## Bi2P4O13 (C2/c, monoclinic), chlorine on the oxygen site, 8f site at (0.11, 0.49, 0.39), most favorable growth conditions for the defect
r2SCAN with HSE06 band edges results
remark: further charges may be stable
E_form at the VBM (q = +1): -1.88 eV
E_form at the VBM (q = 0): 2.73 eV
E_form at the VBM (q = -1): 5.59 eV

## (1 2 0)-oriented GaNH3F3 surface (Aem2, orthorhombic), terminated by a half layer of H4F2 over N, from the bulk band edges
HSE06 results
ionization energy: 10.23 eV

## GaGeTe (gallium germanium telluride) (R-3m, rhombohedral), bromine on the tellurium site, under the most favorable growth conditions for the defect
r2SCAN+rVV10 with HSE06 band edges results
remark: further charges may be stable
E_form at the VBM (q = +1): 0.61 eV
E_form at the VBM (q = 0): 1.42 eV
E_form at the VBM (q = -1): 2.04 eV

## (0 1 1)-oriented beta-rhenium tetrachloride surface, terminated by Cl over Cl, Cl and Cl, from the bulk band edges
HSE06 results
ionization energy: 7.47 eV

## (0 1 1)-oriented GaAu surface (Pnma, orthorhombic), terminated by Ga over Au
r2SCAN results
vacuum work function: 4.36 eV

## Zn2Ge3O8 (C2/m, monoclinic), neutral oxygen-site vacancy, 4i, frac. coords. 0.1 0 0.37, μ_O at the O-rich limit
r2SCAN results
E_form: 4.77 eV

## beta-lutetium pyrosilicate, magnesium on the lutetium site, under the most favorable growth conditions for the defect
r2SCAN with HSE06 band edges results
remark: further charges may be stable
E_form at the VBM (q = +1): 2.14 eV
E_form at the VBM (q = 0): 1.69 eV
E_form at the VBM (q = -1): 3.29 eV

## (1 1 0)-oriented AlCu2BSe4 surface (I-4, tetragonal), terminated by Se over CuAl, from the bulk band edges
r2SCAN results
E_vac − E_CBM: 3.39 eV

## Sr2MgMoO6 (strontium magnesium molybdate) (I4/m, tetragonal), niobium on the molybdenum site
HSE06 results
remark: further charges may be stable
ε(+/-) − Ev: 0.77 eV
Ec − ε(+/-): 2.77 eV

## InCuSrS3 (P21/m, monoclinic), vanadium on the copper site, under the most favorable growth conditions for the defect
r2SCAN with HSE06 band edges results
defect formation enthalpy with the Fermi energy at midgap: 1.71 eV

## Ca2SiSe4 (Pnma, orthorhombic), silicon interstitial
HSE06 results
ε(-/2-) − Ev: 3.45 eV
Ec − ε(-/2-): 0.00 eV

## α-quartz silica, sodium-carbon pair (Na_i–C_O)
HSE06 results
association energy (positive = bound) for C_O (q = -1) + Na_i (q = +1) -> (C_O–Na_i) (q = 0): 1.54 eV
association energy (positive = bound) for C_O (q = -2) + Na_i (q = +1) -> (C_O–Na_i) (q = -1): 2.88 eV

## (0001)-oriented Mg8Ca3Sr surface (R3m, rhombohedral), terminated by a half layer of Sr over Mg
r2SCAN results
vacuum work function: 2.93 eV

## Ni4HfP2 (P42/mnm, tetragonal), Cu at infinite dilution
r2SCAN results
remark: it replaces Ni
E_sol at the solubility limit: 0.25 eV
volume change of the host lattice: 1.7 Å³ per solute atom

## (1 0 0)-oriented beta-manganese monoboride surface, terminated by Mn over B
r2SCAN results
magnetic moment within the atomic spheres of the uppermost Mn atoms: 3.20 μB

## zincblende indium phosphide, germanium on the indium site
HSE06 results
Ec − ε(+/0): 0.00 eV